DFT results

* Sn5Ge4Si3 (P3m1): PET-OMAD-S (machine-learned potential) V/N 27 Å^3/atom
* tetragonal scheelite bismuth vanadate (I4_1/a), +2% (001) biaxial strain: evGW@r2SCAN theoretical minimum vertical band gap 4.168 eV
* GaIr2Zn (Fm-3m): rev-vdW-DF2 mean density of states in a window of roughly ±0.2 eV centred on EF 0.239 states/eV per atom, Fermi-surface average of vF 9.878 10⁵ m/s
* Zr2Pt2Se7Te (P3m1), +1.5% uniaxial strain along [1-100]: DFT (LDA) theoretical band gap 0.0 eV
* Hf2MgC (P6_3/mmc): DFT (r2SCAN) ΔHf -0.6 eV per atom
* Ga2ScZr6N3 (C2/m): hybrid DFT (HSE06) (remark: without LO-TO splitting) highest phonon wavenumber at q = 0 (without LO–TO splitting) 535 cm-1
* LiZrIrSn (F-43m): MS2 V/N 17 Å^3/atom
* Mo2WS5Te (P3m1), +0.5% (0001) biaxial strain: r2SCAN+D3(BJ) cell length a 3.242 Å, length of lattice vector c 18.86 Å, mass density 6.420 g/cm³, mean distance to the closest neighbouring atom 2.444 Å, shortest center-to-vertex distance in the Mo coordination polyhedron 2.397 Å, maximum first-shell bond length around molybdenum 2.694 Å
* InGa2AsSb2 (P3m1): vdW-DF-cx mean density of states in a window of roughly ±0.2 eV centred on EF 0.082 states/eV per atom
* Zn10PdCo (C2/m): DFT (r2SCAN) mean density of states in a window of roughly ±0.4 eV centred on EF 0.319 states/eV per atom
* SnInI2Br (Cm): DFT (PBEsol) Hill shear modulus 6.03 GPa, E_Hill 15.43 GPa, ω_max(Γ) of the simulation cell 151.2 cm-1, energy of mixing ΔE_mix (reference states: InSnI3 and InSnBr3, both in space group C2/m) 5.821 meV atom⁻¹, Poisson's ratio (Hill) 0.281, longitudinal wave speed cL in a polycrystal 1.995 km s⁻¹
* GaMg3Ba2 (R-3m): HSEsol V/N 30 Å^3/atom
* NiPtTi2Ge2 (P-4m2): DFT (LDA) electron band mass 0.94 m_e
* VCuAu2Te4 (P-42m): DFT (PBEsol) (remark: doubtful: the gap is so narrow that the bands may be inverted) hole effective mass mh* harmonically averaged over directions 0.280 m_e
* Pd2ZrLaSb2 (P-3m1): DFT (r2SCAN) orientationally averaged unscreened plasma frequency 2.773 eV, intraband plasma energy for polarisation parallel to the basal plane 2.818 eV, bare c-axis plasma frequency ωp,c 2.682 eV, orientation-averaged ρλ product 23.34 10⁻¹⁶ Ω m², resistivity–mean free path product in the basal plane 24.98 10⁻¹⁶ Ω m², ρ × λ parallel to the c axis 20.63 10⁻¹⁶ Ω m²
* Sr2OI2 (Ibam), +1% biaxial strain in the (100) plane: HSEsol+SOC theoretical minimum vertical band gap 4.016 eV